Calculated properties

| formula | space group | theory | incompressibility [GPa] |
|---|---|---|---|
| Ag2CuTaTe4 | P-42m, No. 111 | PBEsol | 26 |
| OsSSb | P21/c, No. 14 | PBEsol | 167 |
| Cu2GeMgTe4 | I-42m, No. 121 | PET-OMat-S+D3(BJ) (machine-learned potential) | 51 |
| AlN6Sc5 | Pmmm, No. 47 | PBEsol | 217 |